DFT results

crystal	symmetry	method	logarithmic volume derivative of the magnetic moment	bulk modulus (K) [GPa]
intermetallic Co4Al	I4/m	r2SCAN	0.54	181
VFeCo2	P4/mmm	r2SCAN	1.58	192
intermetallic V3Ir2Pt3	Immm	r2SCAN	6.34	245
La3Ag2	I4/mmm	r2SCAN	1.56	40.5